| formula | case | theory | remark | result |
|---|---|---|---|---|
| InGaZnO4 quenched into the amorphous state at 3 K ps⁻¹ | O atom (bonded to 1 Ga and 3 Zn; 2.80 Å from the defect) at an O vacancy holding one H (charge -1; as H on metal; the missing O was bonded to 2 In, 1 Ga and 1 Zn; nearest metals Zn at 1.7 Å, Ga at 1.7 Å, In at 2.0 Å, In at 2.3 Å and Zn at 3.2 Å) | LAK on r2SCAN geometries | such values missed their lab check; a learned potential made the glass; it may ionize in a larger cell; metals trap two of the electrons, and in HSE06 such forms are almost never as stable as charge +1 | quadrupole coupling C_Q of ¹⁷O 2.49 MHz |
| amorphous In-Ga-Zn oxide (In:Ga:Zn = 1:3:2) | O atom (bonded to 2 Ga and 1 Zn; 3.53 Å from the defect) at interstitial H (charge -1; as a hydroxyl; nearest metals Ga at 2.4 Å, Zn at 2.6 Å, In at 3.0 Å, Ga at 3.1 Å and Zn at 3.3 Å) | LAK on r2SCAN geometries | such values missed their lab check; a learned potential made the glass; metals trap two of the electrons, and in HSE06 such forms are almost never as stable as charge +1; includes a lasting rearrangement of the glass | quadrupole coupling C_Q of ¹⁷O 5.44 MHz |
| amorphous In-Ga-Zn oxide (In:Ga:Zn = 3:1:1) | O atom (neighbours Ga at 1.91 Å (which has 5 O), Zn at 1.98 Å (4 O), Zn at 2.06 Å (5 O), In at 2.08 Å (6 O); 3.38 Å from the defect) at an O vacancy (charge 0; the missing O was bonded to 2 In and 1 Zn; nearest metals In at 1.7 Å, Zn at 1.8 Å, In at 1.9 Å, In at 3.3 Å and Zn at 3.3 Å) | HSE06 on r2SCAN geometries | such values missed their lab check; a learned potential made the glass; it may ionize in a larger cell; includes a lasting rearrangement of the glass | quadrupole coupling C_Q of ¹⁷O 1.17 MHz; field-gradient asymmetry η 0.24 |
| amorphous phase of In-Ga-Zn-O with 3:1:2 cation stoichiometry | O atom (bonded to 2 In and 1 Ga; 2.71 Å from the defect) at an O vacancy holding two H (charge 0; as two H on metals; the missing O was bonded to 2 In and 1 Ga; nearest metals In at 1.8 Å, Ga at 2.1 Å, In at 2.4 Å, Ga at 3.1 Å and Zn at 3.4 Å) | HSE06 on r2SCAN geometries | such values missed their lab check; a learned potential made the glass; includes a lasting rearrangement of the glass | quadrupole coupling C_Q of ¹⁷O 5.75 MHz |
| In2O3 (amorphous) | O atom (bonded to 4 In at 2.11 to 2.30 Å), sample 2, generated by quenching, no defect introduced | LAK on r2SCAN geometries | such values missed their lab check; a learned potential made the glass | quadrupole coupling C_Q of ¹⁷O -1.92 MHz |
| amorphous phase of In-Ga-Zn-O with 1:4:1 cation stoichiometry | O atom (bonded to 1 In, 1 Ga and 1 Zn; 3.76 Å from the defect) at interstitial H (charge -1; as a hydroxyl; nearest metals Ga at 2.4 Å, Zn at 2.5 Å, Zn at 2.5 Å, Ga at 2.8 Å and In at 3.0 Å) | HSE06 on r2SCAN geometries | such values missed their lab check; a learned potential made the glass; it may ionize in a larger cell; metals trap two of the electrons, and in HSE06 such forms are almost never as stable as charge +1 | quadrupole coupling C_Q of ¹⁷O 5.46 MHz |
| amorphous In-Ga-Zn oxide (In:Ga:Zn = 2:1:2) | O atom (bonded to 1 Ga and 2 Zn; to 1 Ga and 3 Zn without the defect; 3.24 Å from the defect) at interstitial H (charge -1; as H on metal; nearest metals Zn at 1.6 Å, In at 2.1 Å, Zn at 2.5 Å, Ga at 2.5 Å and Zn at 3.2 Å) | HSE06 on r2SCAN geometries | such values missed their lab check; a learned potential made the glass; usually not the lowest form at this charge; includes a lasting rearrangement of the glass | quadrupole coupling C_Q of ¹⁷O 4.26 MHz |
| Ga2O3 (amorphous) | O atom (bonded to 2 Ga at 1.77 to 1.78 Å), sample 4, generated by quenching, no defect introduced | HSE06 on r2SCAN geometries | such values missed their lab check; a learned potential made the glass | quadrupole coupling C_Q of ¹⁷O -5.64 MHz |